DFT results

| crystal | symmetry | system | functional | result |
|---|---|---|---|---|
| InAlO3 | No. 160 | -2.25% biaxial strain in (10-10), no Poisson relaxation | DFT (PBE) | lowest optical phonon at the zone centre (negative if imaginary) 184.4 cm⁻¹ |
| Pt2Se3Te | P-3m1 | -2% biaxial strain in the (0001) plane | DFT-LDA | density of states within about 0.4 eV of the Fermi level 0.316 states/eV per atom |
| Mn2Fe5Pt | No. 38 | - | DFT (PBEsol) | density 10.42 g/cm³; mean distance to the nearest neighbour 2.437 Å; lattice constant a 4.013 Å; lattice constant b 5.740 Å; lattice constant c 8.081 Å; mean distance from the Pt site to its 14 nearest neighbours 2.651 Å |
| TaVC2 | No. 123 | - | MACE-MPA-0 (machine-learned potential) | shear modulus (Hill average) 191.3 GPa; Young's modulus (Hill average) 481.5 GPa; elastic constant C11 585.9 GPa; elastic constant C12 271.3 GPa; elastic constant C13 146.0 GPa; elastic constant C33 691.0 GPa |